formula  system  method  remark  result
N in-diffusion at Ru(10-15) (stepped surface)  9.9 at./nm² of adsorbed N (10 per simulation cell), weakest-bound atom migrating from the shallower (≤ 2.15 Å) to the deeper (2.15–4.3 Å) subsurface region, most stable site in each, others as surface spectators  rev-vdW-DF2 + harmonic transition-state theory  not checked against measurements  decimal logarithm of the rate constant k in reciprocal seconds at 200 °C -8.6; decimal logarithm of the rate constant k in reciprocal seconds at 300 °C -4.8; decimal logarithm of the rate constant k in reciprocal seconds at 400 °C -2.1
outward migration of H at the Si-terminated (021) surface of C49-TiSi2  axes a < c < b, the most weakly bound atom of an adsorbed layer of 9.8 H atoms/nm² (8 per cell), with the others left on the surface, from its most stable site 2.37 to 4.73 Å deep to that up to 2.37 Å deep, no tunneling  rev-vdW-DF2 + harmonic transition-state theory  not checked against measurements; the real surface would probably be partly covered by its own adatoms; metastable, as a structure with another adatom moved lies lower; a lower minimum on the inner side makes the barrier from there higher; the saddle leads to a state with another adatom moved  decimal logarithm of the rate constant k in reciprocal seconds at 200 °C 12.9; decimal logarithm of the rate constant k in reciprocal seconds at 300 °C 13.0; decimal logarithm of the rate constant k in reciprocal seconds at 400 °C 13.0
C penetration into Mo(100)  carbon at 1.3 atoms per nm², moving from its lowest energy minimum at depths up to 2.15 Å to its lowest at depths of 2.15 to 4.3 Å  BEEF-vdW + harmonic transition-state theory on rescaled rev-vdW-DF2 geometries and vibrations  the same calculation in rev-vdW-DF2 missed its lab check  decimal logarithm of the rate constant k in reciprocal seconds at 200 °C -7.8; decimal logarithm of the rate constant k in reciprocal seconds at 300 °C -4.2; decimal logarithm of the rate constant k in reciprocal seconds at 400 °C -1.6
OSG (SiCOH) with one methyl group per Si atom (modeled as Si22C22O33H66)  reaction Si-CH3 + H2S → Si-SH + CH4 of one molecule with one Si-CH3 bond, one bond selected for low ETS, r = 1.84 Å, θ(Si–C–X) = 111°/111°/112°, nearest neighbors of attacked Si: 3 O and 1 C, of leaving C: 3 H and 1 Si  transition-state theory on r2SCAN+rVV10  not checked against measurements; the glass is a bond-switching model; may be several orders of magnitude too high; no tunnelling or back reaction  log10 of the reaction rate constant k in s⁻¹ at 25 °C, starting from the molecular precursor state beside the bond -26.8; log10 of the number of reactions per bond per second at 25 °C when equilibrated with the gas at 1 bar -27.2
inward hopping of N atoms at the Ti5Si3(0001) surface with Si/Ti termination  θ_N = 2.1 atoms/nm², lowest surface minimum → lowest subsurface minimum ≤ 2.15 Å deep  RPBE + harmonic transition-state theory on rescaled rev-vdW-DF2 geometries and vibrations  not checked against measurements  decimal logarithm of the rate constant k in reciprocal seconds at 200 °C 6.5; decimal logarithm of the rate constant k in reciprocal seconds at 300 °C 7.6; decimal logarithm of the rate constant k in reciprocal seconds at 400 °C 8.4
TiO2 (amorphous)  reaction Ti-O + CH3OH → Ti-OCH3 + H-O of one molecule with one Ti-O bond, attack on the Ti of an TiO5 unit at one 2.08 Å bond chosen for a low saddle point, leaving O shared by 2 Ti with a bridging angle of 143°  transition-state theory on r2SCAN+rVV10  not checked against measurements; a learned potential made the glass; other bonds change too; may be several orders of magnitude too high; the search is unsure in glasses with a metal; the attacked bond doesn't fully break; no tunnelling or back reaction  log10 of the reaction rate constant k in s⁻¹ at 25 °C, starting from the molecular precursor state beside the bond 11.3; log10 of the number of reactions per bond per second at 25 °C when equilibrated with the gas at 1 bar 2.3
inward hopping of H atoms at the CoSi2(110) surface with Co/Si termination  depth window 0–2.15 Å → 2.15–4.3 Å for the most weakly bound of 9.9 H nm⁻² (8/cell), between the most stable sites of each window, other adatoms on the surface, no tunneling  BEEF-vdW + harmonic transition-state theory on rescaled rev-vdW-DF2 geometries and vibrations  not checked against measurements  decimal logarithm of the rate constant k in reciprocal seconds at 200 °C 10.3; decimal logarithm of the rate constant k in reciprocal seconds at 300 °C 10.8; decimal logarithm of the rate constant k in reciprocal seconds at 400 °C 11.1
gas-phase reaction Al(CH3)Cl2 → AlCl + CH3Cl  -  transition-state theory on r2SCAN-D4//PBE0-D3(BJ) with Lindemann falloff  the same calculation in ωB97M-V missed its lab check on main-group rates; the program warned about an electronic state  base-10 logarithm of the reaction rate constant in s⁻¹ at 300 °C in N2 at 100 Pa -24.5
outward diffusion of N at the Sc-terminated ScSi(010) surface  axes c < a < b, the most weakly bound atom of an adsorbed layer of 10.3 N atoms/nm² (6 per cell), with the others left on the surface, from its most stable site 2.15 to 4.3 Å deep to that up to 2.15 Å deep  r2SCAN+rVV10 + harmonic transition-state theory on rescaled rev-vdW-DF2 geometries and vibrations  not checked against measurements; a host atom moved far off its site  decimal logarithm of the rate constant k in reciprocal seconds at 200 °C -1.1; decimal logarithm of the rate constant k in reciprocal seconds at 300 °C 1.3; decimal logarithm of the rate constant k in reciprocal seconds at 400 °C 3.0
the gas-phase reaction CH2CCHCHCHCCH → CHCCHCCHCCH + H2  -  transition-state theory on PBE0-D3(BJ) with Lindemann falloff  the same calculation in ωB97M-V missed its lab check on main-group rates  base-10 logarithm of the reaction rate constant in s⁻¹ at 300 °C in N2 at 100 Pa -19.6
out-diffusion of P toward the Si-terminated hexagonal MoSi2(10-11) surface  1.4 at./nm² of P, subsurface-to-surface migration between the most stable sites, starting depth up to 2.15 Å  BEEF-vdW + harmonic transition-state theory on rescaled rev-vdW-DF2 geometries and vibrations  not checked against measurements; a host atom moved far off its site; metastable, as a structure with a displaced host atom lies over 1 eV lower; the saddle leads to a state with a displaced host atom  decimal logarithm of the rate constant k in reciprocal seconds at 200 °C 5.4; decimal logarithm of the rate constant k in reciprocal seconds at 300 °C 6.7; decimal logarithm of the rate constant k in reciprocal seconds at 400 °C 7.7
H in-diffusion at Rh(211) (stepped surface)  hydrogen coverage 1.4 nm⁻², from the most favorable site at most 2.15 Å beneath the surface to the most favorable one 2.15–4.3 Å beneath it, neglecting quantum tunneling  rev-vdW-DF2 + harmonic transition-state theory  this method missed its lab check  decimal logarithm of the rate constant k in reciprocal seconds at 200 °C 6.5; decimal logarithm of the rate constant k in reciprocal seconds at 300 °C 7.6; decimal logarithm of the rate constant k in reciprocal seconds at 400 °C 8.4